First-principles data

hydrogen-terminated silicon (100) (2×1, one hydrogen per dimer atom) compared to amorphous SiO2 with 4.1 OH groups per square nanometer, initial uptake of bis(2,4-dimethylpentadienyl)ruthenium with no inhibitor, under 10 Pa of precursor by transition-state theory on HSE06-D3(BJ)//r2SCAN+rVV10 (no better than guessing on published processes) (remark: r2SCAN+rVV10 missed its lab check on sticking probabilities; first steps on ideal surfaces, not a film's selectivity; one patch of a glass that a learned potential made; the limits are for a further step that takes 1 s or no time; the slab has a lower form; this approach missed its lab check on selectivity; uptake on H-terminated Si may be too low; uptake on SiO2 is rough) -> lower limit of log10 of the uptake rate on H-terminated Si over that on SiO2 (150 °C) -13.2, upper limit of log10 of the uptake rate on H-terminated Si over that on SiO2 (150 °C) -4.2